r2SCAN gives Ta2V2AuC3 in P63/mmc, no. 194 a tantalum 5d occupation number per atom of 3.8, a vanadium 3d occupation number per atom of 3.8, a barycentre of the filled part of the V 3d band referenced to the Fermi energy of -2.40 eV, a gold 5d occupation number per atom of 9.6, a barycentre of the filled part of the Au 5d band referenced to the Fermi energy of -4.61 eV and a carbon 2p occupation number per atom of 3.4. r2SCAN gives Ti3CSb in Cmcm, no. 63 an antimony 5p occupation number per atom of 3.7 and a barycentre of the filled part of the Sb 5p band referenced to the Fermi energy of -3.95 eV. r2SCAN predicts that ZrNi2In5 in I4/mmm, no. 139 has an indium 5p occupation number per atom of 2.2 and a barycentre of the filled part of the In 5p band referenced to the Fermi energy of -3.80 eV. r2SCAN gives Mn6AlSi in P4/mmm, no. 123 a manganese 3d occupation number per atom of 5.8, a barycentre of the filled part of the Mn 3d band referenced to the Fermi energy of -2.68 eV, an aluminum 3p occupation number per atom of 2.8, a barycentre of the filled part of the Al 3p band referenced to the Fermi energy of -3.37 eV, a silicon 3p occupation number per atom of 3.4 and a barycentre of the filled part of the Si 3p band referenced to the Fermi energy of -4.24 eV. r2SCAN predicts that WCr4Ir in F-43m, no. 216 has a tungsten 5d occupation number per atom of 5.0, a barycentre of the filled part of the W 5d band referenced to the Fermi energy of -2.68 eV, a chromium 3d occupation number per atom of 5.2, a barycentre of the filled part of the Cr 3d band referenced to the Fermi energy of -2.37 eV, an iridium 5d occupation number per atom of 7.8 and a barycentre of the filled part of the Ir 5d band referenced to the Fermi energy of -3.62 eV. r2SCAN+U predicts that Bi2ZnCoO6 in R3, no. 146 has a cobalt 3d occupation number per atom of 7.1, a Co 3d-band center vs. VBM (occupied states) of -2.59 eV, an oxygen 2p occupation number per atom of 5.0 and an O 2p-band center vs. VBM (occupied states) of -3.14 eV. r2SCAN predicts that Y3In2Al in Cmmm has an aluminum 3p occupation number per atom of 2.2 and a barycentre of the filled part of the Al 3p band referenced to the Fermi energy of -2.17 eV. r2SCAN+U predicts that CuMn2(PO4)2 in P-1, no. 2 has a copper 3d occupation number per atom of 9.2, a Cu 3d-band center vs. VBM (occupied states) of -2.59 eV, a manganese 3d occupation number per atom of 5.1, a Mn 3d-band center vs. VBM (occupied states) of -2.42 eV, a phosphorus 3p occupation number per atom of 1.0 and a P 3p-band center vs. VBM (occupied states) of -6.51 eV. r2SCAN+rVV10 predicts that KIn2Br3 in I4/mmm, no. 139 has a potassium 3p occupation number per atom of 6.0, a K 3p-band center vs. VBM (occupied states) of -13.68 eV, an indium 5s occupation number per atom of 1.9, an In 5s-band center vs. VBM (occupied states) of -3.03 eV, an indium 5p occupation number per atom of 0.9 and a bromine 4p occupation number per atom of 5.5. r2SCAN gives La5CoIn in P4/mmm, no. 123 an indium 5s occupation number per atom of 1.2, a barycentre of the filled part of the In 5s band referenced to the Fermi energy of -5.27 eV, an indium 5p occupation number per atom of 2.2 and a barycentre of the filled part of the In 5p band referenced to the Fermi energy of -1.27 eV. r2SCAN predicts that BaEuGa4O8 in Imm2, no. 44 has a barium 5p occupation number per atom of 5.9, a barycentre of the filled part of the Ba 5p band referenced to the Fermi energy of -14.64 eV, a europium 5d occupation number per atom of 0.8, a barycentre of the filled part of the Eu 5d band referenced to the Fermi energy of -6.22 eV, a europium 4f occupation number per atom of 6.6 and a barycentre of the filled part of the Eu 4f band referenced to the Fermi energy of -0.15 eV. r2SCAN gives Sr2Rh3Ge in R-3m, no. 166 a rhodium 4d occupation number per atom of 8.6, a barycentre of the filled part of the Rh 4d band referenced to the Fermi energy of -1.96 eV, a germanium 4s occupation number per atom of 1.5, a barycentre of the filled part of the Ge 4s band referenced to the Fermi energy of -9.11 eV, a germanium 4p occupation number per atom of 3.1 and a barycentre of the filled part of the Ge 4p band referenced to the Fermi energy of -3.18 eV. r2SCAN gives V3Ru4Ge in Pmmm, no. 47 a vanadium 3d occupation number per atom of 3.8, a barycentre of the filled part of the V 3d band referenced to the Fermi energy of -2.75 eV, a ruthenium 4d occupation number per atom of 7.4, a barycentre of the filled part of the Ru 4d band referenced to the Fermi energy of -3.50 eV, a germanium 4s occupation number per atom of 1.3 and a barycentre of the filled part of the Ge 4s band referenced to the Fermi energy of -10.49 eV. r2SCAN gives LaP5 in P21/m, no. 11 a lanthanum 5d occupation number per atom of 1.9, a La 5d-band center vs. VBM (occupied states) of -3.19 eV, a lanthanum 4f occupation number per atom of 0.2, a La 4f-band center vs. VBM (occupied states) of -1.99 eV, a phosphorus 3p occupation number per atom of 3.5 and a P 3p-band center vs. VBM (occupied states) of -4.03 eV. r2SCAN gives Fe3Ni2Pd in Cmmm, no. 65 an iron 3d occupation number per atom of 6.6, a barycentre of the filled part of the Fe 3d band referenced to the Fermi energy of -3.01 eV, a nickel 3d occupation number per atom of 8.8, a barycentre of the filled part of the Ni 3d band referenced to the Fermi energy of -2.19 eV, a palladium 4d occupation number per atom of 9.3 and a barycentre of the filled part of the Pd 4d band referenced to the Fermi energy of -3.89 eV. r2SCAN gives PbYCuSe2S in Cmcm, no. 63 a selenium 4p occupation number per atom of 4.7, a Se 4p-band center vs. VBM (occupied states) of -2.47 eV, a sulfur 3p occupation number per atom of 4.8 and a S 3p-band center vs. VBM (occupied states) of -3.22 eV. r2SCAN predicts that HfTi2Te in Pnma, no. 62 has a hafnium 5d occupation number per atom of 3.4, a barycentre of the filled part of the Hf 5d band referenced to the Fermi energy of -2.33 eV, a titanium 3d occupation number per atom of 3.0, a barycentre of the filled part of the Ti 3d band referenced to the Fermi energy of -1.32 eV, a tellurium 5s occupation number per atom of 1.6 and a barycentre of the filled part of the Te 5s band referenced to the Fermi energy of -13.61 eV. r2SCAN+rVV10 predicts that NpS2Br2 in C2/m, no. 12 has a neptunium 6d occupation number per atom of 2.2, a neptunium 5f occupation number per atom of 4.0, a Np 5f-band center vs. VBM (occupied states) of -0.69 eV, a sulfur 3p occupation number per atom of 4.1, a S 3p-band center vs. VBM (occupied states) of -2.81 eV and a bromine 4p occupation number per atom of 5.2. r2SCAN+rVV10 gives Cs2AuPS4 in Pbcm, no. 57 a cesium 5p occupation number per atom of 6.0, a Cs 5p-band center vs. VBM (occupied states) of -7.58 eV, a gold 5d occupation number per atom of 9.6, an Au 5d-band center vs. VBM (occupied states) of -2.77 eV, a phosphorus 3p occupation number per atom of 2.8 and a sulfur 3p occupation number per atom of 4.7. r2SCAN predicts that Ba2Sr2Ga3 in C2/m, no. 12 has a barium 5p occupation number per atom of 5.9, a barycentre of the filled part of the Ba 5p band referenced to the Fermi energy of -14.15 eV, a gallium 4s occupation number per atom of 1.6, a barycentre of the filled part of the Ga 4s band referenced to the Fermi energy of -5.60 eV, a gallium 4p occupation number per atom of 2.8 and a barycentre of the filled part of the Ga 4p band referenced to the Fermi energy of -1.12 eV. r2SCAN predicts that CaMg2Ga6 in Immm, no. 71 has a gallium 4s occupation number per atom of 1.2, a barycentre of the filled part of the Ga 4s band referenced to the Fermi energy of -6.74 eV, a gallium 4p occupation number per atom of 2.6 and a barycentre of the filled part of the Ga 4p band referenced to the Fermi energy of -3.05 eV. r2SCAN+rVV10 gives BaMnZnP in P4/nmm, no. 129 a phosphorus 3p occupation number per atom of 4.5 and a barycentre of the filled part of the P 3p band referenced to the Fermi energy of -3.77 eV. r2SCAN+rVV10 predicts that Cs2NaAlSb2 in Ibam has a cesium 5p occupation number per atom of 5.9, a Cs 5p-band center vs. VBM (occupied states) of -9.57 eV, an aluminum 3p occupation number per atom of 2.0, an antimony 5s occupation number per atom of 1.6, a Sb 5s-band center vs. VBM (occupied states) of -8.23 eV and an antimony 5p occupation number per atom of 4.3. r2SCAN gives NbFeP2 in Pnma, no. 62 a niobium 4d occupation number per atom of 4.4, a barycentre of the filled part of the Nb 4d band referenced to the Fermi energy of -3.36 eV, an iron 3d occupation number per atom of 6.8, a barycentre of the filled part of the Fe 3d band referenced to the Fermi energy of -2.81 eV, a phosphorus 3p occupation number per atom of 3.6 and a barycentre of the filled part of the P 3p band referenced to the Fermi energy of -4.50 eV. r2SCAN gives Fe3Ni4Pd in Pmma, no. 51 an iron 3d occupation number per atom of 6.6, a barycentre of the filled part of the Fe 3d band referenced to the Fermi energy of -3.17 eV, a nickel 3d occupation number per atom of 8.8, a barycentre of the filled part of the Ni 3d band referenced to the Fermi energy of -2.20 eV, a palladium 4d occupation number per atom of 9.3 and a barycentre of the filled part of the Pd 4d band referenced to the Fermi energy of -3.93 eV. r2SCAN gives Ba4ZrO6 in R-3c, no. 167 a barium 5p occupation number per atom of 5.9, a Ba 5p-band center vs. VBM (occupied states) of -10.92 eV, a zirconium 4d occupation number per atom of 1.9, a Zr 4d-band center vs. VBM (occupied states) of -2.22 eV, an oxygen 2p occupation number per atom of 5.3 and an O 2p-band center vs. VBM (occupied states) of -1.26 eV. r2SCAN predicts that FeAuSn2 in P-3m1 has a tin 5p occupation number per atom of 2.8 and a barycentre of the filled part of the Sn 5p band referenced to the Fermi energy of -3.31 eV. r2SCAN gives Cu6Zn3Ga in P21/m, no. 11 a copper 3d occupation number per atom of 9.8, a barycentre of the filled part of the Cu 3d band referenced to the Fermi energy of -3.40 eV, a zinc 3d occupation number per atom of 10, a barycentre of the filled part of the Zn 3d band referenced to the Fermi energy of -7.81 eV, a gallium 4s occupation number per atom of 1.3 and a barycentre of the filled part of the Ga 4s band referenced to the Fermi energy of -7.13 eV. r2SCAN+rVV10 gives Sc(NH3)Cl3 in P-1, no. 2 a scandium 3d occupation number per atom of 1.3, a Sc 3d-band center vs. VBM (occupied states) of -1.84 eV, a nitrogen 2p occupation number per atom of 4.3, a N 2p-band center vs. VBM (occupied states) of -4.30 eV, a hydrogen 1s occupation number per atom of 0.4 and a H 1s-band center vs. VBM (occupied states) of -5.60 eV. r2SCAN gives Mg3Cu5 in P4/mmm, no. 123 a copper 3d occupation number per atom of 9.8 and a barycentre of the filled part of the Cu 3d band referenced to the Fermi energy of -3.08 eV. r2SCAN gives SrMgPd2In4 in Amm2, no. 38 a palladium 4d occupation number per atom of 9.4, a barycentre of the filled part of the Pd 4d band referenced to the Fermi energy of -3.26 eV, an indium 5s occupation number per atom of 1.2, a barycentre of the filled part of the In 5s band referenced to the Fermi energy of -5.71 eV, an indium 5p occupation number per atom of 2.4 and a barycentre of the filled part of the In 5p band referenced to the Fermi energy of -2.79 eV. r2SCAN gives NaMg4As3 in R-3m, no. 166 an arsenic 4s occupation number per atom of 1.8, an As 4s-band center vs. VBM (occupied states) of -10.00 eV, an arsenic 4p occupation number per atom of 5.0 and an As 4p-band center vs. VBM (occupied states) of -1.83 eV.